Computed values

Nb₉TeSe₅ (Fmm2, No. 42) by r2SCAN+D3(BJ) → mixing enthalpy with respect to I4/mmm Nb₃Te₂ and I4/mmm Nb₃Se₂ 3.646 meV per atom